According to MS0, SbSeO (I4/mmm) has an atomic volume of 19.2 Å³ per atom.